Simulation summary

Mg₅LaAg₄ [P4/mmm], (101) surface, d_slab = 9.7 Å by HISS -> calculated band gap 0.00 eV
Sc₃ZnGa₃Ge₂ [P6̄2m], (101̄0) surface, d_slab = 5.9 Å by DFT-HSE06 -> calculated band gap 0.00 eV